According to vdW-DF2, Sc5Pt4Li (space group P4/mmm) (-1.6% biaxial strain in the (001) plane) has a density of states within about 0.2 eV of the Fermi energy of 0.874 states/eV per atom.
According to DFT (PBEsol), Gd2AgZn (space group P4/mmm) (+2% biaxial strain in the (001) plane) has a volume of 23.1 Å³/atom.
At the DFT-LDA level, RuCo3Si8 (space group Cmmm) (at 12 GPa) shows a density of states within about 0.4 eV of the Fermi energy of 0.378 states/eV per atom.
According to DD-PBE0, Ca2CdO3 (space group P-3m1) (using the Ca2MgO3 cell parameters) has a calculated band gap of 5.02 eV.